First-principles data

* hydroxylated m-HfO₂(-111) with terminal and bridging OH coverages of 2.3 and 2.3 nm⁻², Hf atom (in C2H7HfO3; bonded to 3 O, and to 2 O of the surface) of the adsorbed product of the step O-Hf(OMe)3* + H2O → O-Hf(OH)(OMe)2* + MeOH (earlier: Hf(OMe)4 monomer binds at O-H and loses OMe as MeOH), areal coverage of 0.76 per square nanometer: PBEsol ΔSCF on r2SCAN+rVV10 geometries (remark: its lab check passed, but had no case like this; its calibration, in a metal, may not carry over; the product may have lower forms; less sure for a transition metal in a compound) EB(Hf 4f7/2) (adsorbate-free surface E_vac = 0, calibrated to one experimental line) 21.14 eV